Calculated properties

When a (110) slab of NZnZr3 [Cmcm] (6.4 Å film) is calculated with HSE06 (remark: doubtful: it includes the strain energy of another functional's geometry), the surface energy is 2.15 J/m².

When Ag3Cu2 [R-3m] is calculated with PBEsol, the volume is 14.7 Å³ per atom.

When Fe6Ni2PdPt3 [P4/mmm] is calculated with PET-OMat-S (machine-learned potential), the shear modulus (Hill average) is 95.22 GPa, the Young's modulus (Hill average) is 201.6 GPa, the elastic constant C11 is 239.7 GPa, the elastic constant C12 is -62.17 GPa, the elastic constant C13 is 40.25 GPa and the elastic constant C33 is 172.6 GPa.

We ran PET-MAD-S 1.6 (machine-learned potential) on a (10-10) slab of AlCu2 [P-3m1] (14.2 Å film) (remark: doubtful: the cells may differ in a second way, such as a distortion that only some of them made, so their differences needn't come from the stated change) and found that its surface energy is 1.62 J/m².

When Li2PdZnO4 [P2/m] is calculated with PBEsol (remark: doubtful: the gap is so narrow that the bands may be inverted), the hole mass (harmonic mean over directions) is 1.238 m_e.

When a neutral Mg vacancy (site 2 of 3) in SrMg6Al2 [P4/mmm] (72-atom cell, from the pure elements) is calculated with PBEsol, the formation energy is 0.88 eV.

When a (100) slab of Cd4MgSe5 [I-4] (9.6 Å film) is calculated with PET-OMat-S (machine-learned potential), the surface energy is 0.54 J/m².

We ran LDA on Sn_Bi (site 1 of 2) in BiInNi2 [P-6m2] (1 in 9) and found that its density of states within about 0.4 eV of the Fermi level is 0.654 states/eV per atom.

We ran PET-OMat-S (machine-learned potential) on La_Lu in CLu3Tl [Pm-3m] (1 in 24) and found that its substitution energy is 0.88 eV.

When N8Nb5Ta3 [P-6m2] is calculated with BEEF-vdW (remark: doubtful: it includes the strain energy of another functional's geometry), the formation energy is -1.04 eV per atom.

When the (100) surface of WMoC [Pca21] (6.0 Å film) is calculated with BLYP (remark: doubtful: it includes the strain energy of another functional's geometry), the surface energy is 2.39 J/m².

We ran r2SCAN+rVV10 on the (11-20) surface of K2AgCoH6 [P-3m1] (11.2 Å film) and found that its surface energy is 0.46 J/m².